copper (Cu) (#225), interstitial O-O pair, 108-atom host supercell by PBEsol on rescaled r²SCAN geometries (remark: not checked against measurements; only an order of magnitude, with no vibrational entropy) -> log10 of the equilibrium pairing constant (the pairs' concentration over the product of the lone atoms', all per host atom, in dilute solution at 100 °C) 5.0, log10 of the equilibrium pairing constant (the pairs' concentration over the product of the lone atoms', all per host atom, in dilute solution at 400 °C) 3.1